Computed values

Crystal & Space group & System & Theory & Remark & Result \\
\hline
NbSn$_{2}$S$_{2}$Se$_{4}$ & P3m1 & biaxially strained by -1.2% in the (0001) plane & DFT-LDA & - & mean density of states in a window of roughly ±0.2 eV centred on E$_{F}$ 0.564 states/eV per atom \\
CsTaSb$_{2}$O$_{8}$ & C2/m & - & r2SCAN meta-GGA & doubtful & m$_{h}$* (harmonic average over directions) 2.551 mₑ \\
Au$_{2}$CdSiSe$_{4}$ & Pmn2$_{1}$ & - & TASK & - & median of the energy distribution of optical transitions 5.611 eV \\
lutetium nickelate & Pnma & +6.75% shear, axes [010] and [100] & DFT (PBEsol) & - & net magnetization 0.2 μB/atom \\
GaAl$_{4}$PAs$_{4}$ & Imm2 & - & r2SCAN meta-GGA & - & formation energy -0.6 eV atom⁻¹ \\
Hg$_{5}$ZnS$_{2}$Te$_{4}$ & Cm & - & r2SCAN meta-GGA & - & formation energy -0.3 eV atom⁻¹ \\
SbTeO & I4/mmm & - & SCAN & - & mean density of states in a window of roughly ±0.2 eV centred on E$_{F}$ 0.169 states/eV per atom \\
Ba2Sr2Se3Te & Pmmm & +1% biaxial strain in the (001) plane & HSE06 hybrid DFT & - & calculated direct band gap 2.678 eV; strain energy per atom 1.615 meV/atom; mean in-plane stress (negative in compression) 0.732 GPa \\
chromium(III) oxychloride & - & two-dimensional (2D) nanosheet, in-plane uniaxial ε = +1%, ⊥ shortest lattice translation & PBEsol+U & - & net magnetization 1.0 μB/atom \\
Rh$_{4}$Co$_{5}$Ni & P$\bar{6}$m2 & +3% [11$\bar{2}$0] uniaxial strain & DFT (PBEsol) & - & net magnetization 1.0 μB/atom \\
SrPd$_{5}$Ga$_{2}$ & Immm & (100) in-plane biaxial strain of +2.4%, no out-of-plane cell relaxation & HSE06 hybrid DFT & - & mean density of states in a window of roughly ±0.2 eV centred on E$_{F}$ 0.245 states/eV per atom; strain energy per atom 14.66 meV/atom; mean in-plane stress (negative in compression) 5.012 GPa \\
CsGeTaS$_{5}$ & P$\bar{1}$ & biaxially strained by +3.6% in the (001) plane & DFT (PBEsol) & - & volume 27 Å^3/atom \\
Mg$_{2}$SnSe$_{4}$ & Fd$\bar{3}$m & biaxially strained by +0.8% in the (001) plane & DFT (PBEsol) & - & strain energy per atom 0.491 meV/atom; mean in-plane stress (negative in compression) 0.445 GPa \\
InGa$_{3}$P$_{2}$As$_{2}$ & P3m1 & - & AM05 & - & volume 23 Å^3/atom \\
Zr$_{2}$NbFe$_{2}$ & Immm & - & HSE06 hybrid DFT & - & mean density of states in a window of roughly ±0.2 eV centred on E$_{F}$ 0.676 states/eV per atom \\
Sn$_{3}$Ge$_{2}$Si$_{7}$ & P3m1 & - & HSE06 hybrid DFT & - & calculated direct band gap 0.726 eV \\